LAK on r²SCAN geometries gives a Ga atom (bonded to 4 O; 2.57 Å from the defect) at interstitial H (charge -1; as a hydroxyl; nearest metals Ga at 2.6 Å, Zn at 2.6 Å, Zn at 2.7 Å, In at 3.0 Å and Ga at 3.2 Å) in glassy InGaZnO$_4$ (remark: such values missed their lab check; a learned potential made the glass; it may ionize in a larger cell; metals trap two of the electrons, and in HSE06 such forms are almost never as stable as charge +1; includes a lasting rearrangement of the glass) a ⁷¹Ga C_Q of -15.0 MHz.

r2SCAN gives a Ga atom (bonded to 4 O; 2.81 Å from the defect) at an O vacancy holding two H (charge +2; as one H on metal and a hydroxyl; the missing O was bonded to 3 Ga; nearest metals Ga at 1.6 Å, Ga at 2.0 Å, Ga at 2.3 Å, Zn at 3.1 Å and Ga at 3.2 Å) in amorphous gallium-zinc oxide (2:1 Ga:Zn) (remark: such values missed their lab check; a learned potential made the glass) a ⁷¹Ga C_Q of -20.0 MHz and an asymmetry parameter η of the electric field gradient tensor of 0.66.

HSE06 on r²SCAN geometries gives a Ga atom (bonded to 4 O; 2.34 Å from the defect) at interstitial H (charge +1; as a hydroxyl; nearest metals Ga at 2.3 Å, Zn at 2.5 Å, In at 2.5 Å, Ga at 2.6 Å and Zn at 2.9 Å) in amorphous In-Ga-Zn-O (In:Ga:Zn = 2:1:2) (remark: such values missed their lab check; a learned potential made the glass) a ⁷¹Ga C_Q of -10.8 MHz.

r2SCAN gives a Ga atom (bonded to 4 O at 1.79 to 1.87 Å) in amorphous In-Ga-Zn oxide (In:Ga:Zn = 10:1:1) (defect-free, quenched sample 2) (remark: such values missed their lab check; a learned potential made the glass) a ⁷¹Ga C_Q of -14.7 MHz and an asymmetry parameter η of the electric field gradient tensor of 0.84.